DFT results

When Hf2TaS5Se in Cm is calculated with r²SCAN, the density of states N(E) averaged over approximately EF ± 0.2 eV is 0.281 states/eV per atom. When ordered GaTe0.5S0.5 in R-3m is calculated with LDA, the density of states N(E) averaged over approximately EF ± 0.2 eV is 0.404 states/eV per atom and the mean Fermi speed is 8.793 10⁵ m/s. We ran LDA on In2AuPd2Ag in P3m1 and found that its density of states N(E) averaged over approximately EF ± 0.2 eV is 0.381 states/eV per atom. We ran LDA on NbFePb2O6 in P4/mmm and found that its density of states N(E) averaged over approximately EF ± 0.2 eV is 0.329 states/eV per atom, its spin polarisation near the Fermi level is -55.76 % and its largest local magnetic moment (spin contribution) is 2.398 μB. Measurements on PbFe0.5Nb0.5O3 (alloy, rhombohedral perovskite, R3) find an ordered moment of 0.8 μB (polycrystal, for Fe, 77 K, neutron diffraction). We ran GGA-PBE on Cu5Co3 in P-6m2 and found that its density of states N(E) averaged over approximately EF ± 0.2 eV is 1.129 states/eV per atom, its spin polarisation near the Fermi level is -72.04 % and its largest local magnetic moment (spin contribution) is 1.655 μB. When AlNi2Ti in Fm-3m is calculated with r²SCAN, the density of states N(E) averaged over approximately EF ± 0.2 eV is 0.817 states/eV per atom, the mean Fermi speed is 3.053 10⁵ m/s, the polycrystalline shear modulus in the Voigt-Reuss-Hill approximation is 73.68 GPa, the Young's modulus (Voigt–Reuss–Hill average) is 194.6 GPa, the single-crystal elastic constant C11 is 237.8 GPa and the single-crystal elastic constant C12 is 152.7 GPa. Experimentally, AlNi2Ti (phase not stated) has a Young's modulus of 262.3 GPa (reaction phase in brazed joint, nanoindentation). We ran r²SCAN on iridium monosilicide in F-43m (at 12 GPa) and found that its density of states N(E) averaged over approximately EF ± 0.2 eV is 0.325 states/eV per atom and its mean Fermi speed is 9.360 10⁵ m/s. When InTaZrC in P-6m2 is calculated with LAK, the density of states N(E) averaged over approximately EF ± 0.2 eV is 0.353 states/eV per atom. We ran revPBE+D3(BJ) on Al5Cu3 in Pm (-1.2% biaxial strain in the (001) plane) and found that its density of states N(E) averaged over approximately EF ± 0.2 eV is 0.293 states/eV per atom. We ran rVV10 on SnMoTe4 in P-6m2 and found that its density of states N(E) averaged over approximately EF ± 0.2 eV is 0.404 states/eV per atom. When Ga4NAs3 in R3m is calculated with GGA-PBE, the density of states N(E) averaged over approximately EF ± 0.2 eV is 0.084 states/eV per atom. We ran GGA-PBE on CrNbCSi in R3m and found that its density of states N(E) averaged over approximately EF ± 0.2 eV is 0.867 states/eV per atom, its mean Fermi speed is 2.682 10⁵ m/s, its spin polarisation near the Fermi level is -15.60 % and its largest local magnetic moment (spin contribution) is 0.500 μB. We ran PW91 on Sn3ZnO4 in Cmmm and found that its density of states N(E) averaged over approximately EF ± 0.2 eV is 0.259 states/eV per atom. When TaTiC2 in P4/mmm is calculated with r2SCAN+rVV10, the density of states N(E) averaged over approximately EF ± 0.2 eV is 0.279 states/eV per atom and the mean Fermi speed is 7.240 10⁵ m/s. When SnZnSe2 in Imma is calculated with r2SCAN+rVV10, the density of states N(E) averaged over approximately EF ± 0.2 eV is 0.192 states/eV per atom. We ran r²SCAN on Hf4CN3 in Cmmm and found that its density of states N(E) averaged over approximately EF ± 0.2 eV is 0.242 states/eV per atom. When Zn4Bi2S in P4/mmm is calculated with GGA-PBE, the density of states N(E) averaged over approximately EF ± 0.2 eV is 0.391 states/eV per atom. When gamma-CuTi-type AgTi (+1.5% biaxial strain in the (001) plane) is calculated with PW91, the density of states N(E) averaged over approximately EF ± 0.2 eV is 0.445 states/eV per atom, the energy relative to the unstrained structure is 3.139 meV per atom and the ⟨σ∥⟩ (tension positive) is 1.734 GPa. When bcc iron in Im-3m is calculated with GGA-PBE, the density of states N(E) averaged over approximately EF ± 0.2 eV is 0.970 states/eV per atom, the mean Fermi speed is 3.972 10⁵ m/s, the spin polarisation near the Fermi level is 46.40 %, the polycrystalline shear modulus in the Voigt-Reuss-Hill approximation is 84.68 GPa, the Young's modulus (Voigt–Reuss–Hill average) is 221.1 GPa and the single-crystal elastic constant C11 is 278.1 GPa. In the lab, it shows a shear modulus of 81.6 GPa (bcc), a Young's modulus of 197 GPa (298 K) and a C11 of 228 GPa (bcc, single crystal, 298 K). When Zr2NbGaH6 in Amm2 (at 1.5 GPa) is calculated with rVV10, the density of states N(E) averaged over approximately EF ± 0.2 eV is 0.373 states/eV per atom. We ran WC on WPN3 in Amm2 (remark: doubtful) and found that its density of states N(E) averaged over approximately EF ± 0.2 eV is 0.114 states/eV per atom. We ran GGA-PBEsol on AlCu in P-6m2 (-0.75% uniaxial strain along [0001]) and found that its density of states N(E) averaged over approximately EF ± 0.2 eV is 0.248 states/eV per atom and its mean Fermi speed is 8.479 10⁵ m/s. When RuNi3Si4 in Pm is calculated with GGA-PBE, the density of states N(E) averaged over approximately EF ± 0.2 eV is 0.215 states/eV per atom. When W2CSi in R-3m is calculated with GGA-PBEsol, the density of states N(E) averaged over approximately EF ± 0.2 eV is 0.622 states/eV per atom and the mean Fermi speed is 5.146 10⁵ m/s.